Simulation summary

vdW-DF-cx predicts that a neutral Ru vacancy in Mg2RuH6 in Fm-3m (72-atom cell, from the pure elements) (remark: doubtful: it includes the strain energy of another functional's geometry) has an energy of formation of 7.06 eV. HSE06 predicts that Ti(Cr) in Hf2CrSi2 in P4/mbm (1 in 6) has a ΔE_sub of -1.66 eV.